When BiAcLi₂RbSb (space group C2/m) is calculated with PBEsol (remark: doubtful), the relative permittivity εr (electronic contribution, averaged over directions) is 10.84 and the directionally averaged long-wavelength refractive index is 3.292.